Simulation summary

We ran r²SCAN+rVV10 on beta-ruthenium tetraphosphide (P-1, #2) and found that its density is 4.82 g/cc, its energy relative to competing phases is -47 meV per atom and its E_coh is 4.71 eV per atom. As measured, it has a density of 4.84 g/cm³ (h (triclinic), 298 K, X-ray density). When NaCl-type barium polonide is calculated with r2SCAN meta-GGA, the density is 6.16 g/cc, the energy relative to competing phases is -281 meV per atom and the E_coh is 3.99 eV per atom. Measurements on it find a density of 6.3 g/cm³ (halite type). When Ag3VTe4 (P-43m) is calculated with r²SCAN+rVV10, the density is 5.83 g/cc, the energy relative to competing phases is 105 meV per atom and the E_coh is 3.20 eV per atom. When Nb3FeBi6O18 (P1, #1) is calculated with r2SCAN meta-GGA, the density is 8.13 g/cc, the energy relative to competing phases is 1 meV per atom and the E_coh is 5.15 eV per atom. When ScSeS (C2/m, #12) is calculated with r²SCAN+rVV10, the density is 4.07 g/cc, the energy relative to competing phases is 116 meV per atom and the E_coh is 4.99 eV per atom. When AlIr3Y2 (R-3m, #166) is calculated with r2SCAN meta-GGA, the density is 12.14 g/cc, the energy relative to competing phases is -20 meV per atom, the E_coh is 6.52 eV per atom and the DOS(E_F) is 0.47 per eV per atom. When InZnAsSe (Pmn21, #31) is calculated with r2SCAN meta-GGA, the density is 5.41 g/cc, the energy relative to competing phases is 32 meV per atom and the E_coh is 2.91 eV per atom. We ran r2SCAN meta-GGA on Nb6SiC3 (P21/m, #11) and found that its density is 7.50 g/cc, its energy relative to competing phases is 148 meV per atom, its E_coh is 7.14 eV per atom and its DOS(E_F) is 0.41 per eV per atom. We ran r²SCAN+rVV10 on HfTiCN (R3m) and found that its density is 9.61 g/cc, its energy relative to competing phases is 53 meV per atom, its E_coh is 7.58 eV per atom and its DOS(E_F) is 0.30 per eV per atom. We ran r2SCAN meta-GGA on PdCd2Ga (F-43m) and found that its density is 9.38 g/cc, its energy relative to competing phases is 191 meV per atom, its E_coh is 2.41 eV per atom and its DOS(E_F) is 0.23 per eV per atom. When Ti3C2As (P63/mmc) is calculated with r2SCAN meta-GGA, the density is 5.51 g/cc, the energy relative to competing phases is -5 meV per atom, the E_coh is 6.37 eV per atom and the DOS(E_F) is 0.57 per eV per atom. We ran r2SCAN meta-GGA on W2Sc5C7 (Cmmm, #65) and found that its density is 6.40 g/cc, its energy relative to competing phases is -48 meV per atom, its E_coh is 6.96 eV per atom and its DOS(E_F) is 0.20 per eV per atom.